Q: What does r2SCAN+U give for NiCuP2O7 (C2)?
A: The hole effective mass along the a axis is 5.4 m_e and the hole effective mass along [010] is 5.8 m_e.

Q: What does r2SCAN+rVV10 give for SnTl2Rb2Cl6 (C2/m)?
A: The hole effective mass along [101] is 0.78 m_e, the hole effective mass along [010] is 9.6 m_e and the hole eff. mass (7° from [10−1]) is 34 m_e.

Q: What does r2SCAN+rVV10 give for Zr6FeBr14 (Cmce)?
A: The mh* along c is 2.6 m_e, the hole effective mass along [010] is 3.9 m_e and the hole effective mass along the a axis is 4.7 m_e.

Q: What does r2SCAN+rVV10 give for Rb2KCaCl5 (Immm)?
A: The hole effective mass along [010] is 0.81 m_e.

Task: estimate the r2SCAN result for IrBiYO6 (P-31c).
Answer: mh (∥ ab) 0.59 m_e and mh* along c 0.74 m_e

Q: What does r2SCAN+rVV10 give for SnK3Te3 (P21/c)?
A: The hole eff. mass (6° from bc-plane normal) is 0.49 m_e, the hole effective mass along [010] is 0.96 m_e and the mh* (6° from c) is 4.9 m_e.

Task: estimate the r2SCAN result for olivine-type magnesium thioaluminate.
Answer: hole effective mass along [010] 1.3 m_e, hole effective mass along the a axis 1.5 m_e and mh* along c 3.2 m_e

Task: estimate the r2SCAN+rVV10 result for AlAgTl2Cl6 (P-3m1).
Answer: mh (∥ ab) 5.9 m_e and mh* along c 3.7 m_e